pristine TiN(100) after an uptake of 8.4 H atoms nm⁻², recoil ejection of TiH from the surface, TiH pushed outward along the surface normal as a whole, 4 Ti-N and 1 Ti-H bonds to the substrate, Ti 2.78 Å under the highest atom, 0.71 nm² surface cell, 0 K by r2SCAN -> average Bader charge on the bonded N neighbours prior to recoil -1.72 e
AlN(0001) at an F coverage of 3/4 relative to the outermost Al atoms, recoil ejection of AlF from the surface, AlF incl. shared ligands, outward surface-normal kick, 3 Al-N, 1 F-Al surface bonds, Al 1.81 Å below the top atom, 1.00 nm² cell, 0 K by r2SCAN -> average Bader charge on the bonded N neighbours prior to recoil -2.36 e